With PBE, we obtain for hexagonal Ag2CO3 in P63/mmc, hexagonal a CBM effective mass of 0.50 m_e.

Calculations on tetragonal RbAgO in I4/mmm, tetragonal with PBE+D4 yield a CBM effective mass of 0.56 m_e.

Calculations on 21R-SiC in R3m, rhombohedral (+1.5% (11-20) biaxial strain) with PBE+D3 yield a CBM effective mass of 0.52 m_e. As measured, unstrained SiC (α, P63mc) has an electron mass of 0.6 m_e (averaged effective mass).

With RPBE, we obtain for rhombohedral LaInSc2O6 in R3, rhombohedral a CBM effective mass of 0.61 m_e.

With PBE+D3(BJ), we obtain for t-BaSnF4 (ε_biax = -2.4% in the (001) plane, all other strains zero) a CBM effective mass of 0.62 m_e.

Calculations on Mg3STe2 in I-4m2 with PBE yield a CBM effective mass of 0.21 m_e.

With PBE, we obtain for trigonal GeSi2 in P-3m1, trigonal (-1.2% uniaxial deformation along [1-100]) (remark: doubtful: the k-points may have missed a band edge, or a crossing of bands) a CBM effective mass of 0.27 m_e.

Calculations on orthorhombic NaLaZr2O6 in Pmma, orthorhombic (ε_biax = +3.6% in the (010) plane, all other strains zero) with r2SCAN yield a CBM effective mass of 0.80 m_e.

With PBEsol, we obtain for tetragonal BaAl2HfO6 in P4/mmm, tetragonal a CBM effective mass of 0.53 m_e.

With PBE, we obtain for tetragonal Cs2SnCdI6 in P4/m, tetragonal a CBM effective mass of 0.36 m_e.

With PBE, we obtain for trigonal B3NPAs in P3m1, trigonal (remark: doubtful: the gap is so narrow that the bands may be inverted) a CBM effective mass of 0.31 m_e.

With PBE+D3(BJ), we obtain for monoclinic ZrPtS2Se2 in P2/m, monoclinic (remark: doubtful) a CBM effective mass of 0.47 m_e.

With LDA, we obtain for rock-salt MgS in Fm-3m (+2% biaxial strain in the (001) plane, other dimensions held) a CBM effective mass of 0.34 m_e.

Calculations on orthorhombic In3P2As in Imm2, orthorhombic with PBEsol (remark: doubtful: the gap is so narrow that the bands may be inverted) yield a CBM effective mass of 0.02 m_e.

Calculations on orthorhombic Zn2Cd4SeTe5 in Pmm2, orthorhombic (+1.6% (010) biaxial strain) with PBEsol yield a CBM effective mass of 0.06 m_e.

Calculations on tetragonal ScNbO4 in I-4m2, tetragonal with revTPSS (remark: doubtful) yield a CBM effective mass of 0.45 m_e.

Calculations on HfZr2TiO8 in P2 (at 6 GPa) with PBE yield a CBM effective mass of 0.77 m_e.

Calculations on Mg4Zn4S5Se3 in R3m (-3% biaxial strain in the (0001) plane) with mBJ yield a CBM effective mass of 0.29 m_e.

With PBE+D3(BJ), we obtain for rock-salt CsCl in Fm-3m a CBM effective mass of 0.42 m_e.

Calculations on InCu7O4 in P2/m with PBE (remark: doubtful: the gap is so narrow that the bands may be inverted) yield a CBM effective mass of 0.20 m_e.

With r2SCAN+rVV10, we obtain for InP (-1% uniaxial deformation along [111]) a CBM effective mass of 0.08 m_e. When unstrained InP (F-43m) is measured, the electron mass is 0.077 m_e (at Γ).

Calculations on trigonal ordered Al0.5In0.5CuO2 in P-3m1, trigonal with PBEsol yield a CBM effective mass of 0.50 m_e.

With PBE+D3(BJ), we obtain for monoclinic ZrCl4 in P2/c, monoclinic (under +3.6% shear between [001] and [010]) (remark: doubtful) a CBM effective mass of 3.06 m_e.

Calculations on monoclinic ordered Mg0.375Cd0.375Zn0.25S in C2/m, monoclinic (at a pressure of 6 GPa) with PBE (remark: doubtful) yield a CBM effective mass of 0.27 m_e.

With rev-vdW-DF2, we obtain for monoclinic ordered MoS1.25Se0.25Te0.5 in Cm, monoclinic a CBM effective mass of 0.69 m_e.

Calculations on monoclinic K3TaNb2O9 in Cm, monoclinic (+2% (001) biaxial strain) with PBE yield a CBM effective mass of 0.51 m_e.

With PBE, we obtain for a sheet of Cd2PI a CBM effective mass of 0.12 m_e.

Calculations on SnWO5 in Pmc21 with PBEsol yield a CBM effective mass of 0.55 m_e.

With GLLB-SC, we obtain for monoclinic PbGe3Se4 in Pm, monoclinic (-1.5% (001) biaxial strain) a CBM effective mass of 0.26 m_e.

With PBEsol, we obtain for CuPt-ordered Ga0.5Al0.5As in R3m, rhombohedral a CBM effective mass of 0.06 m_e.

Calculations on monoclinic ordered Ga0.2Al0.8Sb in Cm, monoclinic (-1.2% (100) biaxial strain) with LDA yield a CBM effective mass of 0.16 m_e.

With r2SCAN, we obtain for In3Ga2P3As2 in Imm2 a CBM effective mass of 0.06 m_e.